Task: estimate the optB88-vdW result for VCrIr3Mn3 in P-6m2, hexagonal.
Answer: density of states within about 0.2 eV of the Fermi level 1.373 states/eV per atom